hexagonal HfZrCSb [P-6m2] by r2SCAN meta-GGA => nearest-neighbour bond length d(Hf–C) 2.30 angstrom, nearest-neighbour bond length d(Zr–C) 2.35 angstrom, nearest-neighbour bond length d(Hf–Sb) 2.98 angstrom, nearest-neighbour bond length d(Zr–Sb) 3.01 angstrom
Fr2NpCl6 [Fm-3m] by r2SCAN+rVV10 => magnitude of the Np spin magnetic moment with spin-orbit coupling 2.72 Bohr magnetons, net spin magnetisation including spin-orbit coupling 2.87 μB per formula unit